{"compound": "intermetallic MnFe2Ni9", "space_group": "P4/mmm", "system": "(001)-plane biaxial strain: -1%", "method": "MEAM (force field)", "elastic strain energy [meV atom⁻¹]": 1.899, "avg. in-plane stress (+ = tension) [GPa]": -2.745}
{"compound": "strontium aluminum oxide (SrAl4O7)", "space_group": "C2/c", "system": "-1.2% uniaxial strain parallel to [100]", "method": "rigid-ion Morse (force field)", "elastic strain energy [meV atom⁻¹]": 0.610, "longitudinal stress in uniaxial tension (+) or compression (−) [GPa]": -1.353}
{"compound": "CaSrNF", "space_group": "R3m", "system": "+1% biaxial strain parallel to (0001), zero out-of-plane strain", "method": "vdW-DF-cx", "elastic strain energy [meV atom⁻¹]": 1.939, "avg. in-plane stress (+ = tension) [GPa]": 1.751}
{"compound": "β-tridymite SiO2", "space_group": "P63/mmc", "system": "+1.6% [0001] uniaxial strain, lateral dimensions fixed", "method": "non-SCC DFTB (tight binding)", "elastic strain energy [meV atom⁻¹]": 3.472, "longitudinal stress in uniaxial tension (+) or compression (−) [GPa]": 4.270}
{"compound": "W2Se3S", "system": "freestanding sheet, in-plane strain: +2%, biaxial", "method": "GFN1-xTB (tight binding)", "elastic strain energy [meV atom⁻¹]": 9.388, "avg. in-plane σ_2D (tension > 0) [N/m]": 2.350}
{"compound": "Cd2SSe", "space_group": "P4/mmm", "system": "(001)-plane biaxial strain: +2%", "method": "PET-MAD-S 1.6 (machine-learned potential)", "elastic strain energy [meV atom⁻¹]": 6.523, "avg. in-plane stress (+ = tension) [GPa]": 2.309}
{"compound": "wurtzite InN", "space_group": "P63mc", "system": "+3% biaxial strain in the (10-10) plane", "method": "SevenNet-l3i5+D3(BJ) (machine-learned potential)", "elastic strain energy [meV atom⁻¹]": 17.83, "avg. in-plane stress (+ = tension) [GPa]": 5.935}
{"compound": "In3GaSe2S2", "space_group": "P3m1", "system": "+4.5% biaxial strain parallel to (0001), zero out-of-plane strain", "method": "SCAN", "remark": "doubtful: it includes the strain energy of another functional's geometry", "elastic strain energy [meV atom⁻¹]": 28.25}
{"compound": "C", "space_group": "Ia-3", "system": "-1.2% biaxial strain in the (110) plane", "method": "Tersoff (force field)", "elastic strain energy [meV atom⁻¹]": 5.071, "avg. in-plane stress (+ = tension) [GPa]": -12.75}
{"compound": "silver copper chloride (Ag3Cu2Cl5)", "space_group": "C2/m", "system": "(010)-plane biaxial strain: -2%", "method": "GGA-PBEsol", "elastic strain energy [meV atom⁻¹]": 2.507}
{"compound": "platinum germanide (Pt3Ge2)", "space_group": "Cmcm", "system": "+1.2% uniaxial strain parallel to [010]", "method": "SevenNet-0 (machine-learned potential)", "elastic strain energy [meV atom⁻¹]": 0.766, "longitudinal stress in uniaxial tension (+) or compression (−) [GPa]": 1.211}
{"compound": "face-centered cubic Au", "system": "(001)-plane biaxial strain: -0.75%", "method": "EAM (force field)", "elastic strain energy [meV atom⁻¹]": 0.426, "avg. in-plane stress (+ = tension) [GPa]": -0.550}